Mn₃ScN₄ (Pm-3m); r2SCAN; net magnetization 0.49 μB/atom
Bi₈Ga₁₄TiRuO₃₆ (P1); r2SCANh; net magnetization 0.00 μB/atom
Sc₃HfC₂ (P3m1); r2SCAN (remark: the magnetic order is undecided); net magnetization 0.16 μB/atom
CaZrSb₂ (Fd-3m); r2SCAN; net magnetization 0.00 μB/atom
Mn40Fe15B (P1); r2SCAN; net magnetization 0.05 μB/atom
Tl₂O₃ (Ia-3); r2SCAN; net magnetization 0.00 μB/atom
K₂WMo₂O₁₀ (P2₁2₁2₁); r2SCAN+U+rVV10; net magnetization 0.00 μB/atom
KCuRh₂Se₄ (R3m); r2SCAN+rVV10; net magnetization 0.00 μB/atom
ordered Mn₃Fe₂Ge₂.₅Si₀.₅ (P1); r2SCAN; net magnetization 1.74 μB/atom
SrSn₂N₂ (R-3m); r2SCAN+rVV10; net magnetization 0.00 μB/atom
Ge3SiTe4 (R-3m); r2SCAN+rVV10; net magnetization 0.00 μB/atom
ScZr₂Pt₂ (I4/mmm); r2SCAN; net magnetization 0.00 μB/atom
ordered IrTe₀.₅S₁.₅ (Pnma); r2SCAN+rVV10; net magnetization 0.00 μB/atom
CaGe₃₈TcTe₈Se₃₂ (P1); r2SCAN (remark: the magnetic order is undecided); net magnetization 0.06 μB/atom
RbGaGe₄Se₁₀ (Pc); r2SCAN+rVV10; net magnetization 0.00 μB/atom
Mo₃MnSi₈ (C2/m); r2SCAN; net magnetization 0.00 μB/atom